First-principles data

Within PBEsol ΔSCF on r²SCAN+rVV10 geometries, a surface In atom (bonded to 5 O, and to F of the adsorbate; 0.8 Å below the adsorbate-free surface's top heavy atom; one of 2 alike) beside reacted F2 (split into 2 × F (on In)) on clean bixbyite In2O3(111) surface (0.56 nm⁻² coverage) (remark: its lab check passed, but had no case like this; other products may be lower) is found to have a core-level In 3d5/2 binding-energy shift (relative to the substrate's own line) of -0.03 eV.